trigonal HgSe (P3₂21) (+2.4% [11̄00] uniaxial strain) was studied in r2SCAN meta-GGA, where its strain energy equals 0.820 meV atom⁻¹ and its uniaxial stress (tension positive) equals 0.413 GPa.

Within MACE-MPA-0 (machine-learned potential), rhombohedral Ru₄Si₃Ge (R3) (+2.4% [11̄00] uniaxial strain) is found to have a strain energy of 6.336 meV atom⁻¹ and a uniaxial stress (tension positive) of 5.985 GPa.